DFT results

SnGe6Si [#82] (biaxially strained by +1% in the (001) plane) was studied in HSE06 hybrid DFT, where its computed E_gap equals 0.59 eV.